[PBEsol] IrRu9 in P-6m2, Au-for-Ru substitution (site 3 of 5), 2.78% Au doping (remark: doubtful: the average over energy may be far from the value at the Fermi level itself, and can even change the other way): density of states within about 0.4 eV of the Fermi energy = 0.847 states/eV per atom
[MEAM (force field)] Co2Fe in I4/mcm, (101) surface, 6.8 Å film: surface formation energy = 1.8 J m⁻²